Calculated properties

When a neutral La vacancy (site 1 of 3) in La3InO3 (C2/m) (28-atom cell) is calculated with vdW-DF (remark: doubtful), the density of states within about 0.4 eV of the Fermi level is 0.398 states/eV per atom.
We ran HSE12 on Sb_Si in CsCl-type ruthenium monosilicide (1 in every 16 substituted) and found that its density of states within about 0.4 eV of the Fermi level is 0.108 states/eV per atom.
When Ba2Pd6AlB (C2/m) is calculated with r2SCAN, the density of states within about 0.4 eV of the Fermi level is 0.379 states/eV per atom.
We ran r2SCAN on Mg_Bi in Zr2BiAs (P6_3/mmc) (1 in every 8 substituted) and found that its density of states within about 0.4 eV of the Fermi level is 0.432 states/eV per atom.
We ran r²SCAN+SOC on La2RhSi3 (P6/mmm) and found that its density of states within about 0.4 eV of the Fermi level is 0.431 states/eV per atom.
We ran PBEsol on a neutral F vacancy in Cs2KTiF6 (Fm-3m) (30-atom cell) and found that its density of states within about 0.4 eV of the Fermi level is 0.420 states/eV per atom, its spin polarisation near the Fermi level is 96.17 %, its net spin moment of the cell is 4 μB and its largest spin moment on one atom is 0.946 μB.
When Ba3EuTi4O10 (I4/mmm) is calculated with HSE06, the density of states within about 0.4 eV of the Fermi level is 0.184 states/eV per atom, the spin polarisation near the Fermi level is 43.45 % and the largest spin moment on one atom is 6.905 μB.
When Fe_Mo in V3W3Mo (P-1) (1 in every 4 substituted) is calculated with PBEsol, the density of states within about 0.4 eV of the Fermi level is 0.681 states/eV per atom.